Computed values

Meep, on r2SCAN with the gap of HSE06 gives Lu2MnSe4 spinel an extinction ratio of the wire grid at 248 nm of 31.5 dB and a 248 nm transmittance as a wire-grid polarizer of 45 %. HSE06 with spin-orbit coupling, on the junction's k-mesh predicts that MgMoN2 (P63/mmc, No. 194) has a calculated band gap of the junction material with spin-orbit coupling of 1.23 eV. DFT (PBEsol) predicts that FeSb4 (C2/m) has an E_f of 0.03 eV/atom. r2SCAN+rVV10 gives Mg3Si4O10(O2) (Cc, No. 9) an E_f of -2.83 eV/atom.